| crystal | space group | case | method | remark | result |
|---|---|---|---|---|---|
| (1 0 0)-oriented Sc4Zr5 surface | No. 139 | film thickness 9.5 Å | r2SCAN+D3(BJ)+SOC | - | mean density of states in a window of roughly ±0.2 eV centred on EF 1.370 states/eV per atom |
| Ti2Ni4CdGa | P4/mmm | Zn substituting for Ga, 1 in 4 | r2SCAN | - | unit-cell parameter a 4.225 angstrom; unit-cell parameter c 5.922 angstrom; doped-site bond distance d_avg, averaged over the 8 nearest neighbours 2.565 angstrom; relative variation of the volume per atom -0.150 % |
| Ti3Co2Cu3 | No. 189 | - | SevenNet-l3i5 (machine-learned potential) | doubtful: it relaxed to a cell whose proportions differ from the given one's by over 8% | C44 55.33 GPa; Poisson's ratio (Voigt–Reuss–Hill average) 0.348; longitudinal sound velocity vl (polycrystalline) 5.536 km s⁻¹; transverse elastic wave velocity in the polycrystal 2.674 km s⁻¹; Debye temperature derived from elastic moduli 375.1 K |
| PtCu3 | No. 221 | Ta-for-Pt substitution (Ta_{Pt}), 1 out of 8 | r2SCAN | - | mean density of states in a window of roughly ±0.4 eV centred on EF 0.416 states/eV per atom |
| CdHgZn3S5 | No. 6 | - | LDA | doubtful: it includes the strain energy of another functional's geometry | excess enthalpy over a mechanical mixture of R3m Hg2Zn3S5 and R3m Cd2Zn3S5 -3.723 meV atom⁻¹ |
| (1 1 0)-oriented Ta5Mo4Pt surface | No. 123 | film thickness 9.1 Å | PET-OMAD-S (machine-learned potential) | - | γ_surf 2.74 J/m2 |
| Y4ZnN3 | P63/mmc | - | HSE06 | - | mean density of states in a window of roughly ±0.4 eV centred on EF 0.318 states/eV per atom |
| Zr3AlC2 MAX phase | - | P-for-C substitution (P_{C}), 1 out of 12 | r2SCAN | - | unit-cell parameter a 3.366 angstrom; unit-cell parameter c 19.95 angstrom; doped-site bond distance d_avg, averaged over the 6 nearest neighbours 2.481 angstrom; relative variation of the volume per atom 1.889 % |